Crystal; Symmetry; Case; Method; Average Si–As bond length (4 bonds of the defect Si, 64-site supercell, single k-point) [Å]
CuAu-I ordered In0.5Ga0.5As; P-4m2, No. 115; vacancy on the In sublattice neighboring Si replacing In, ordered model with (001) planes alternately In and Ga (mostly random in practice), defect charge -2, symmetry Cs; PBEsol at r2SCAN's lattice; 2.433